Computed values

1. rhombohedral bismuth selenide in R-3m, no. 166, nanosheet, 2 layers: PBE+D3(BJ) ionization energy 5.6 eV
2. AlGa4PAs4 in I-4m2, no. 119: PBE+D3 hole effective mass (harmonic mean over directions) 0.122 m₀